formula	space group	method	elastic shear modulus [GPa]	Young's modulus E [GPa]
D022 NbAl₃	-	r2SCAN+rVV10	116	273
Cd5OS4	I-4m2	r²SCAN	16	45
monoclinic Al₄GeO₈	P2₁/c, no. 14	r²SCAN	161	398
rhombohedral CaMn(BO₃)₂	R3̄, no. 148	r²SCAN	70	180
monoclinic V₂GeAs	P2₁/m, no. 11	r²SCAN	74	174
monoclinic PbSnP₄N₈	Pc, no. 7	r2SCAN+rVV10	69	171
orthorhombic VReN₃	Cmcm, no. 63	r²SCAN	148	377
monoclinic Cs₃Na₂Ti₈O₁₈	C2/m, no. 12	r²SCAN	25.9	67.8
Sn8W8O33	P1	r2SCAN+U	43	109
Rb3Ag2H4I4F5	P-42m	r²SCAN	6	17
β-ThSi₂	-	r2SCAN+rVV10	53	139
CsBa3(CN2)(N3)F4	P21212	r2SCAN+rVV10	14	38
trigonal Ba₁₃Au₁₄Sb₁₄	P3̄, no. 147	r²SCAN	26	67
trigonal Zr₁₆Te₃₁	P3m1, no. 156	r²SCAN	14	34
orthorhombic CrPO₄	Pnma, no. 62	r²SCAN	85	210
NaSc3B4Sb2	P-3m1	r²SCAN	69	169